Simulation summary

RuPt (P4/mmm), +1.6% equibiaxial strain in (001); PET-OMAD-S (machine-learned potential); energy relative to the unstrained cell: 10.25 meV/atom; mean in-plane stress, positive in tension: 7.029 GPa
Ga7N2P5 (R3m), +1% equibiaxial strain in (0001); DFT-PBEsol; energy relative to the unstrained cell: 2.160 meV/atom; mean in-plane stress, positive in tension: 1.990 GPa